Computed values

GGA-PBEsol run on Ni2In3 in P-3m1, Cd substituting for In (11-fold site), 1 in 18 finished: substitution energy = 0.3 eV
PBE+D3(BJ) run on WMoS₂Se₂ in Pm, 2D form, 1L finished: ionisation energy = 5.4 eV
PET-OMAD-S (machine-learned potential) run on GaAlNAs in P222₁ finished: B_0 = 105 GPa
GGA-PBEsol run on Mg₃Cu₂As₂Te in P4/mmm, Br-for-Te substitution (Br_Te), on 1 of 4 sublattice sites finished: substitution energy = -0.6 eV
LDA run on (100)-oriented ThCr2Si2-type LaPd₂As₂ surface, slab thickness = 8.5 Å finished: mean nearest-neighbor separation = 2.579 angstrom, film thickness t from the outermost nuclear positions = 6.812 angstrom, minimum distance between any two atoms = 2.437 angstrom
HSE06@PBE run on Sn2Pt2S7Se in P3m1 finished: computed largest E_g near the Fermi energy = 1.043 eV, computed occupied-unoccupied gap = 1.043 eV
GGA-PBE run on (001)-oriented Hf₂S₃O surface in P2₁, slab thickness = 19.7 Å finished: mean nearest-neighbor separation = 2.264 angstrom, film thickness t from the outermost nuclear positions = 19.09 angstrom, minimum distance between any two atoms = 1.977 angstrom
PBEsol+D3(BJ) run on In2AlP3 in Cc finished: computed E_g^dir = 1.351 eV
r²SCAN+rVV10 run on (010)-oriented RuAs₄ surface in P2₁/c, slab thickness = 10.2 Å finished: electron affinity χ = 4.8 eV
GGA-PBEsol run on Cu₃Pt in Pm3̄m, Pd-for-Cu substitution (Pd_Cu), on 1 of 24 sublattice sites finished: unit-cell edge length a = 3.679 angstrom, doped-site bond distance d_avg, averaged over the 12 nearest neighbours = 2.633 angstrom, change in average atomic volume = 0.854 %
LDA run on YAg3AuIn in R3m finished: electronic DOS in a window of about ±0.4 eV centered on the Fermi energy = 0.158 states/eV per atom
HSE06@PBE run on SiO2 in P1, neutral H interstitial, 24-atom cell finished: computed largest E_g near the Fermi energy = 6.533 eV, computed occupied-unoccupied gap = 6.533 eV, total magnetization of the cell = 1 μB, largest atomic spin magnetic moment = 0.264 μB; vs experimental value: undoped SiO2 (quartz, P3121): band gap = 9.0 eV (approximate)
LDA run on (110)-oriented HfTiGe₂Si₂ surface in F222, slab thickness = 6.5 Å finished: electron work function = 4.8 eV
GFN1-xTB (tight binding) run on GeSi₇ in R3, neutral vacant Si site (Va_Si) (site 1 of 3), 32-atom supercell finished: electronic DOS in a window of about ±0.4 eV centered on the Fermi energy = 0.288 states/eV per atom
LDA run on Mo₂SeTe₃ in P6̄m2, Cl-for-Se substitution (Cl_Se), on 1 of 6 sublattice sites (remark: doubtful) finished: total magnetization of the cell = 0.306 μB, largest atomic spin magnetic moment = 0.072 μB
GGA-PBE run on (010)-oriented Be₃ZnO₄ surface in Amm2, slab thickness = 17.0 Å finished: computed bandgap energy = 2.5 eV
r²SCAN run on Ga₂Te₅ in I4/m (remark: doubtful: it includes the strain energy of another functional's geometry) finished: formation energy from the elements = -0.3 eV atom⁻¹
HSE06 run on zinc-blende AlAs in F-43m, (110) surface, 12.2 Å film finished: computed bandgap energy = 1.7 eV; vs experimental value: bulk AlAs (F-43m): band gap = 2.16 eV (approximate)
GGA-PBEsol run on SnSiGe₂ in Cm finished: volume = 25 Å^3/atom
GGA-PBEsol run on (100)-oriented MgCu₂O₃ surface in Pmmn, slab thickness = 4.0 Å finished: ionisation energy = 5.3 eV
Stillinger-Weber (force field) run on Cd2HgZn2Se5 in Cm finished: volume = 26 Å^3/atom
GGA-PBEsol run on (101̄0)-oriented ZrGe surface in P6₃/mmc, slab thickness = 13.2 Å (remark: doubtful) finished: electronic DOS in a window of about ±0.2 eV centered on the Fermi energy = 0.288 states/eV per atom
GGA-PBE run on CuSc in Cmcm, (010) surface, 14.8 Å film finished: electronic DOS in a window of about ±0.2 eV centered on the Fermi energy = 0.893 states/eV per atom
r²SCAN run on HfO2 in P42/nmc, neutral Hf vacancy, 24-atom cell finished: total magnetization of the cell = 4 μB, largest atomic spin magnetic moment = 0.672 μB